{"compound": "Al4 Au1 Ru3", "space_group": "Pmmm", "system": "Ga_Al (next to 6 Al and 8 Ru), 1 out of 16", "method": "r²SCAN-L", "remark": "doubtful: it includes the strain energy of another functional's geometry", "energy of substitution [eV]": 0.8}
{"compound": "Si2 Sn1", "space_group": "P2/m", "system": "As_Si (site 2 of 4), 1 out of 16", "method": "PET-OMat-S (machine-learned potential)", "energy of substitution [eV]": 0.1}